DFT results

Task: estimate the BLYP result for ZnMnPI (space group Cm) (remark: doubtful: it includes the strain energy of another functional's geometry).
Answer: heat of formation -0.22 eV per atom

Task: estimate the PBE result for GaSc$_{2}$YN$_{4}$ (space group I$\bar{4}$m2).
Answer: heat of formation -1.27 eV per atom

Task: estimate the optB88-vdW result for BaSrZr2O6 (space group Cmmm) (remark: doubtful: it includes the strain energy of another functional's geometry).
Answer: heat of formation -3.65 eV per atom

Task: estimate the PBE result for VTa$_{3}$C$_{4}$ (space group C2/m).
Answer: heat of formation -0.59 eV per atom

Q: What does optB86b-vdW give for Hg5S2Se3 (space group I-4m2)?
A: The heat of formation is -0.15 eV per atom.

Q: What does PBE+D3(BJ) give for In3GaSe2S2 (space group P3m1)?
A: The heat of formation is -0.56 eV per atom.

Task: estimate the LDA result for Au$_{5}$HBr$_{4}$ (space group I4/mmm).
Answer: heat of formation -0.07 eV per atom

Q: What does PBE give for ordered Sn$_{0.5}$Ge$_{0.5}$Pb$_{3}$ (space group Amm2) (remark: doubtful: it includes the strain energy of another functional's geometry)?
A: The heat of formation is 0.12 eV per atom.

Task: estimate the PET-MAD-S 1.6 (machine-learned potential) result for Sb$_{2}$S$_{2}$Te (space group I4/mmm).
Answer: heat of formation -0.03 eV per atom

Task: estimate the MS2 result for ordered Ba$_{0.5}$Ca$_{0.5}$ZrO$_{3}$ (space group P4/mmm) (remark: doubtful: it includes the strain energy of another functional's geometry).
Answer: heat of formation -3.40 eV per atom

Q: What does vdW-DF-C09 give for CoCu$_{3}$ (space group P4/mmm)?
A: The heat of formation is 0.18 eV per atom.

Task: estimate the PET-OMAD-S+D3(BJ) (machine-learned potential) result for HgPbSeTe (space group P6$_{3}$mc).
Answer: heat of formation -0.03 eV per atom

Task: estimate the rVV10 result for TiPtS2Se2 (space group C2/m).
Answer: heat of formation -0.74 eV per atom

Q: What does PBEsol give for Al$_{4}$NiRh$_{2}$Ir (space group Pmm2)?
A: The heat of formation is -0.93 eV per atom.

Task: estimate the PET-OMat-S (machine-learned potential) result for NiAgPBr (space group R3m).
Answer: heat of formation -0.10 eV per atom

Q: What does PBEsol give for GeHf$_{2}$N$_{4}$ (space group I$\bar{4}$2d) (remark: doubtful: it includes the strain energy of another functional's geometry)?
A: The heat of formation is -1.15 eV per atom.